TlHfSe2Cl in P21/m, monoclinic, (1 0 0) slab, 8.2 Å film
functional: HSE12
ionization energy: 6.23 eV

W-Mo compound W4Mo3 in C2/m, monoclinic, (1 1 0) slab, 8.6 Å film
functional: HSE06 hybrid DFT
remark: doubtful: it includes the strain energy of another functional's geometry
specific surface energy: 3.88 J/m2